DFT results

When CaGeF6 (space group P-31c, no. 163) is calculated with BEEF-vdW, the electron effective mass is 0.71 mₑ.